Calculated properties

## Li<sub>3</sub>ClI<sub>2</sub> (space group Imm2), -1.5% biaxial strain in the (001) plane
r2SCAN meta-GGA results
longest Li–X distance (X = first-shell neighbor): 2.455 angstrom
ε<sub>zz</sub> (z normal to the (001) plane): 2.206 %

## CaAuLi (space group Imm2), at 3 GPa
r2SCAN meta-GGA results
longest Li–X distance (X = first-shell neighbor): 3.276 angstrom
ΔV/V<sub>0</sub>: -6.078 %